Simulation summary

Task: estimate the DD-PBE0 on HSE06 geometries result for Vac_{C} in zinc-blende silicon carbide (3C polytype, charge state +1, S = 1/2, approximately Cs symmetry).
Answer: total carbon spin population 0.30 electrons and total silicon spin population 0.70 electrons